Formula  Space group  Case  Functional  Defect formation energy [eV]
Ta$_{6}$Ga$_{5}$  P6$_{3}$/mmc  neutral interstitial Ga (Ga$_{\mathrm{i}}$), supercell of 44 atoms, under tantalum-rich conditions  PET-OMAD-S (machine-learned potential)  0.3
Zr$_{3}$InCN  P$\bar{3}$m1  neutral vacancy on the Zr sublattice (V$_{\mathrm{Zr}}$) (next to 3 C), pure-element reservoirs, 36-atom supercell  r2SCAN+D3(BJ)-ATM  5.5